{"compound": "4-atom platinum cluster supported on β-Si3N4(10-10) bearing 4.5 NH2 and 4.5 NH per square nanometre", "system": "minimum-energy surface-parallel geometry", "method": "r2SCAN+rVV10", "remark": "the flat form isn't level", "shortest Pt-Pt distance within the cluster [Å]": 2.48, "shortest distance to a surface N atom [Å]": 2.10, "net Bader charge on the cluster [e]": -0.51, "net Hirshfeld spin moment on the cluster [μB]": 1.8, "adhesion energy against the free cluster frozen in this shape (positive if bound) [eV]": 5.58}